Crystal & Symmetry & Functional & Energy relative to the Pm-3n structure [meV/atom] \\
\hline
Nb$_{3}$Mg & Pm$\bar{3}$m & PET-OMAD-S (machine-learned potential) & 21.22 \\